| Formula | Space group | Theory | Field gradient Vzz (Au) [×10²¹ V/m²] | Field gradient's asymmetry (Au) |
|---|---|---|---|---|
| Rb2AuAs | Cmcm | r²SCAN+rVV10 | -51.9 | 0.05 |